Q: What does DFT-PBEsol give for a single CuInP2S6-type layer of CuInP2S6 (at +2% biaxial strain, in a form with the mobile ion in the middle plane, moved towards the other metal, on the polar form's lattice) (remark: not checked against measurements)?
A: The energy relative to the polar form is 210.66 meV per 10-atom cell.